Computed values

4H-SiC, pair made of a C monovacancy and a vanadium substitutional on Si, 4H polytype, charge 0, spin 1/2, on the hexagonal site of C and the hexagonal site of Si, about Cs symmetry, nucleus: Si with 3 C at 1.88 to 1.93 Å, 2.72 Å from the atom with the most spin / HSE06 (remark: the isotropic part lacks core polarization) / ²⁹Si Fermi contact term 231 MHz / anisotropic ²⁹Si hyperfine constant b (A∥ = a + 2b) 23.3 MHz